Compound  Symmetry  Theory  Lowest ω_opt(Γ) (< 0 if imaginary) [cm^-1]
MgSn₅O₆  Cm  MACE-MPA-0+D3(BJ) (machine-learned potential)  44.86